Calculations on N on P's site next to interstitial H in zinc-blende InP [F-43m] (in its lowest form at each charge) with r2SCAN yield an algebraically smallest eigenvalue of Pij, the elastic dipole tensor, in the 0 charge state (positive if the crystal expands) of -6.1 eV, an intermediate principal elastic dipole component, charge 0 (sign convention: positive = expansive) of -6.1 eV and a maximum eigenvalue of the elastic dipole tensor Pij for q = 0 (positive = expansive) of 4.1 eV. With PBEsol on r²SCAN+rVV10 geometries, we obtain for a Pca2_1 HfO₂ (001) slab in vacuum (6 cation layers) (polarization along c, 1×2 surface cell, positive and negative polar surfaces bearing 2 OH⁻ and 2 H⁺ respectively, Al-doped (2 on Hf sites, with 1 O vacancy, per 52 Å² cell), dopants in the surface cation layer on the positive side) (remark: the same calculation in r2SCAN+rVV10 missed its lab check; includes a lasting rearrangement of the host; the doped film is only metastable with the dopants in the middle) a solute segregation energy E_segr from the film's mid-thickness (negative for favourable segregation) of -0.700 eV per Al. Calculations on a Pca2_1 Hf₀.₅Zr₀.₅O₂ (110) slab in vacuum (8 cation layers) (polar axis c, Hf and Zr in alternate planes, with 1 × (3 O replaced by 2 N) on each face per 37 Å² cell) with r²SCAN+rVV10 (remark: not checked against measurements) yield an average nearest-neighbour bond length in cation plane 1 starting from the higher-vacuum-level face of 2.069 angstrom, an average nearest-neighbour bond length in cation plane 2 starting from the higher-vacuum-level face of 2.142 angstrom, an average nearest-neighbour bond length in cation plane 3 starting from the higher-vacuum-level face of 2.150 angstrom, an average nearest-neighbour bond length in cation plane 4 starting from the higher-vacuum-level face of 2.130 angstrom, an average nearest-neighbour bond length in cation plane 5 starting from the higher-vacuum-level face of 2.133 angstrom and an average nearest-neighbour bond length in cation plane 6 starting from the higher-vacuum-level face of 2.152 angstrom. With B2GP-PLYP-D3(BJ)//ωB97X-D3(BJ), we obtain for the process ZrH₂Cl(g) + e⁻ → ZrH₂(g) + Cl⁺(g) + 2e⁻ (remark: not checked against measurements; a structure keeps a stray imaginary mode) an Eth (thermochemical, 0 K) of 18.28 eV. Calculations on the S-O pair (S_Si–Oᵢ) in diamond cubic Si [Fd-3m, No. 227] (charge +1, spin 1/2, about C1 symmetry, nucleus: Si with 4 Si at 2.35 to 2.36 Å, 5.75 Å from the atom with the most spin) with HSE06 (remark: the isotropic part lacks core polarization) yield a smallest-magnitude principal value of the ²⁹Si hyperfine tensor of -25.6 MHz, an intermediate-magnitude principal value of the ²⁹Si hyperfine tensor of -26.1 MHz and a largest-magnitude principal component of A(²⁹Si) of -31.7 MHz. With LAK on r²SCAN geometries, we obtain for an O atom (bonded to 3 In; 3.67 Å from the defect) at an O vacancy holding one H (charge +1; as H on metal; the missing O was bonded to 3 In and 1 Zn; nearest metals In at 2.0 Å, In at 2.2 Å, Zn at 2.2 Å, In at 2.7 Å and In at 3.5 Å) in amorphous mixed oxide of indium, gallium and zinc in the atomic proportions 5:1:3 (remark: such values missed their lab check; a learned potential made the glass) an electric quadrupole coupling constant C_Q of the O-17 nucleus of 5.67 MHz. Calculations on an H atom (neighbours Zn at 1.72 Å (which has 3 O), In at 1.83 Å (4 O); nearest O at 2.61 and 2.64 Å; H at 2.01 Å) at an O vacancy holding two H (charge 0; as two H on metals; the missing O was bonded to 1 In, 1 Ga and 1 Zn; nearest metals Ga at 2.2 Å, Zn at 2.2 Å, In at 2.3 Å, Zn at 3.3 Å and Zn at 3.5 Å) in amorphous In-Ga-Zn oxide (In:Ga:Zn = 1:3:6) with r2SCAN (remark: such values missed their lab check, which had only other elements; a learned potential made the glass) yield a ²H NMR quadrupolar coupling parameter C_Q of 0.044 MHz and an asymmetry ηQ of the quadrupole coupling tensor of 0.88. With ωB97M-V//ωB97X-D3(BJ), we obtain for the gas-phase dissociation TiCl4(OH2)⁻ → TiCl4⁻ + H2O (remark: not checked against measurements) a dissociation energy (T = 0 K) of 0.32 eV. With r²SCAN + a Boltzmann size-effect model, we obtain for TiB [Pnma, No. 62] ((101) single crystal, transport along [010], fully diffuse surface scattering (p = 0)) (remark: not checked against measurements; its bulk resistivity comes from a calculation that missed its lab check) a ρ_film (5 nm, 295 K) of 13.4 μΩ-cm, a ρ_film (10 nm, 295 K) of 11.4 μΩ-cm and a ρ_film (20 nm, 295 K) of 10.4 μΩ-cm. With r²SCAN-D4//ωB97X-D3(BJ), we obtain for the gas-phase dissociative ionization e⁻ + Mo(NtBu)Cl → Mo(NtBu) + Cl⁺ + 2 e⁻ (remark: not checked against measurements; a ground state's spin is unsure) an Eth (thermochemical, 0 K) of 18.49 eV. Calculations on a Pd interstitial defect (Pdᵢ) in α-Al₂O₃ with HSE06 (remark: a lower state may be missing; less sure for a partly filled d or f shell; the host's gap may be too narrow; this method missed its lab check) yield a (+/2+) CTL above the VBM of 3.44 eV, a (+/2+) CTL below the CBM of 4.67 eV, a (0/+) CTL above the VBM of 4.18 eV, a (0/+) CTL below the CBM of 3.93 eV, a (2-/0) CTL above the VBM of 6.93 eV and a (2-/0) CTL below the CBM of 1.18 eV. Calculations on the reaction SiMe2(nBu)(NMe2) → C8H20NSi* + H* (by C-H scission; SiMe2(nBu)(NMe2) = butyl(dimethylamino)dimethylsilane) on clean Ru(0001) surface (supercell area of 1.01 nm²) with r²SCAN+rVV10 (remark: not checked against measurements) yield a ΔE_rxn (separated reactants → adsorbed products, surface annealed) of -2.59 eV. With HSE06, we obtain for a Si vacancy (V_Si) in quartz (SiO₂) [P3₂21, No. 154] (charge -1, spin 1/2, about C1 symmetry, nucleus: Si with 4 O at 1.61 to 1.64 Å, 3.68 Å from the atom with the most spin) (remark: this charge is never the stable one; the isotropic part lacks core polarization) a smallest-magnitude principal value of the ²⁹Si hyperfine tensor of 0.27 MHz, an intermediate-magnitude principal value of the ²⁹Si hyperfine tensor of 0.71 MHz and a largest-magnitude principal component of A(²⁹Si) of 1.27 MHz. Calculations on the aqueous conversion of [Zn(NH3)(OH)(H2O)3]⁺ (trigonal bipyramidal, singlet) to [Zn(NH3)(OH)(H2O)2]⁺ (tetrahedral, singlet) (equation balanced using liquid H2O) with LC-ωPBE-D3(BJ)/SMD//B3LYP-D4 with no outer waters (remark: not checked against measurements) yield a change in standard Gibbs free energy at 25 °C of -7.2 kJ/mol. Calculations on the aqueous cleavage of the Si-C bond of Si(OH)3-C2H5 (a cluster model of a low-k film, as made or after a plasma) by HF (3 further explicit waters, etchant at 1 mol/L, an alternative to the lowest path found, dissociative path) with LC-ωPBE-D3(BJ)/SMD//B3LYP-D4 (remark: this method missed its lab check; a structure keeps a stray imaginary mode) yield a ΔG‡ at 25 °C (maximum rise in G from the reactants or any prior minimum) of 171.0 kJ/mol. With transition-state theory on ωB97M-V//r²SCAN+rVV10, we obtain for HfCl4 adsorbed on a full inhibitor layer of trimethoxy(propyl)silane (bound by Si(nPr)(OMe)3 + H* → SiC5H13O2* + CH4O; 2.3 per nm²), less one molecule per cell, on hydroxylated m-ZrO₂(-111) with 4.5 bridging OH/nm² (supercell area of 1.33 nm²) (remark: not checked against measurements; with estimated vibrations) an Ea(molecular desorption, 250 °C) in the Arrhenius rate law of 3.40 eV, a decadic logarithm of the molecular desorption rate constant in s⁻¹ at 150 °C of -23.3, a decadic logarithm of the molecular desorption rate constant in s⁻¹ at 250 °C of -15.5 and a decadic logarithm of the molecular desorption rate constant in s⁻¹ at 350 °C of -10.3. Calculations on the reaction P=O + HF → P(F)-OH of one molecule with one P=O bond in borophosphosilicate glass (Si₂₈B₆P₄O₇₅, B:P:Si = 3:2:14) (at one 1.45 Å bond picked as typical, with the attacked P bonded to O at 1.45, O at 1.57, O at 1.57 and O at 1.58 Å, and the double bond's O to P at 1.45 Å, the 1st of 2 such) with PBE0-D3(BJ) on r²SCAN+rVV10 geometries (remark: the glass is a bond-switching model) yield a computed E_LUMO − E_HOMO at Γ for the starting cell without the molecule of 7.81 eV, a computed reactant-state energy gap of the cell at the Gamma point (molecule alongside) of 7.76 eV, a computed Eg(Γ) at the transition state of 7.76 eV and a computed product-state energy gap of the cell at the Gamma point of 7.78 eV. Calculations on a Ga atom (bonded to 4 O at 1.82 to 1.89 Å) in amorphous InGaZnO4 of low density (5.24 g/cm³) (defect-free, quenched sample 8) with LAK on r²SCAN geometries (remark: such values missed their lab check; a learned potential made the glass) yield a ⁷¹Ga NMR quadrupolar coupling parameter C_Q of 11.4 MHz. Calculations on F-decorated O vacancy near the interface of amorphous Al₂O₃ on amorphous InGaZn₄O₇ (d_int = 0.2 Å (in a-Al₂O₃, from interface #1)) with r2SCAN (remark: one site in one model; a nearby site is lower; a lower state of another sort isn't counted; not checked against measurements) yield a binding energy of F relative to a free F atom (positive if bound), charge state +1 before and after binding of 6.27 eV. With HSE06+rVV10 on r²SCAN+rVV10 geometries, we obtain for an isolated Ag atom on suspended defect-free single-layer 2H-WSe₂, strained 6% biaxially in tension (adsorption geometry, 81-atom sheet under periodic boundary conditions) (remark: the spin state depends on the k-mesh) a HOMO energy relative to the vacuum level on the atom's side of -4.48 eV and an E_LUMO vs. vacuum level on the side with the atom of -4.19 eV. Calculations on S-decorated O vacancy near the interface of amorphous Al₂O₃ on amorphous InGa₃Zn₂O₈ (d_int = 0.7 Å (in a-Al₂O₃, from interface #1)) with r2SCAN (remark: one site in one model; a lower structure may be missing; includes a wider rearrangement of the stack; an unsure charge correction; its depth differs with its charge; not checked against measurements) yield a binding energy of S relative to a free S atom (positive if bound), charge state +2 before and after binding of 3.06 eV, an E_bind of S (isolated-atom reference, positive = stable against loss of the atom), EF at the amorphous InGa₃Zn₂O₈ VBM of 3.46 eV, a binding energy with respect to atomic S (positive = exothermic binding) at EF = EV + Eg/2 of amorphous InGa₃Zn₂O₈ of 3.06 eV and a binding energy Eb referenced to an isolated S atom, positive for a bound state, for the Fermi level at the conduction band minimum of amorphous InGa₃Zn₂O₈ of 3.06 eV. Calculations on SiGe (space group F-43m) doped with 8.7×10²⁰ cm⁻³ B occupying 3.7% of the Si sublattice (non-SOC calculation, ordered alloy host at its undoped r2SCAN lattice constants, periodic neutral impurity array) with r2SCAN (remark: not checked against measurements) yield a band velocity at the Fermi surface normalized to the undoped band's (corrected for the dopant array's band folding) of 1, a band-unfolding weight on the Fermi surface of 99 %, a B contribution to the band at the Fermi level of 2.0 % and a wavefunction weight of the undoped band on the replaced atom at kF of 1.5 %. Calculations on CH₃NC* → CH₂NC* + H* on Cu(111) with harmonic transition-state theory on r²SCAN+rVV10//rev-vdW-DF2 (remark: the same calculation in rev-vdW-DF2 missed its lab check on barriers) yield a log10(kf/s⁻¹) at 200 °C of -1.6, a log10(kf/s⁻¹) at 300 °C of 0.8, a log10(kf/s⁻¹) at 400 °C of 2.5 and a base-10 logarithm of the per-site reverse rate constant in s⁻¹ at 300 °C and unit coverages of 6.8. Calculations on Mo(PF₃)₃(g) dissociating to Mo(PF₃)₂(g) and PF₃(g) with r²SCAN-D4//ωB97X-D3(BJ) (remark: not checked against measurements; a ground state's spin is unsure) yield an energy required to break the bond at T = 0 K of 2.76 eV.